Computed values

## the reaction W((CH3)3CN)(N(CH3)2)2* → W((CH3)3CN)(N(CH3)2)* + N(CH3)2* on W(110)
harmonic transition-state theory on r²SCAN+rVV10//rev-vdW-DF2 results
remark: the same calculation in rev-vdW-DF2 missed its lab check on barriers
log10(k_f/s⁻¹) at 200 °C: 2.2
log10(k_f/s⁻¹) at 300 °C: 4.2
log10(k_f/s⁻¹) at 400 °C: 5.6
log10 of the backward rate constant in site⁻¹ s⁻¹ at 300 °C and unit coverages: -0.9

## the reaction SiFI2* → SiFI* + I* on Si-terminated PtSi(011) (axes b < a < c)
harmonic transition-state theory on RPBE//rev-vdW-DF2 results
remark: the saddle has no imaginary mode on a rigid slab
log10(k_f/s⁻¹) at 200 °C: 8.8
log10(k_f/s⁻¹) at 300 °C: 9.4
log10(k_f/s⁻¹) at 400 °C: 9.9
log10 of the backward rate constant in site⁻¹ s⁻¹ at 300 °C and unit coverages: 7.1